Computed values

r2SCAN meta-GGA run on monoclinic HfO₂, pair made of substitutional nitrogen on the oxygen site and substitutional silicon on the hafnium site (NO–SiHf) finished: metastable (2+/+) charge transition level above the VBM = 1.37 eV, metastable (+/0) charge transition level above the VBM = 1.48 eV, metastable (0/-) charge transition level above the VBM = 1.27 eV
r2SCAN meta-GGA run on monoclinic ZrO2 [P21/c], Cl on O's site next to Ge on Zr's site finished: metastable (4+/3+) charge transition level above the VBM = -0.45 eV, metastable (3+/2+) charge transition level above the VBM = -0.61 eV, metastable (2+/+) charge transition level above the VBM = -0.17 eV, metastable (+/0) charge transition level above the VBM = 3.29 eV, metastable (0/-) charge transition level above the VBM = 2.89 eV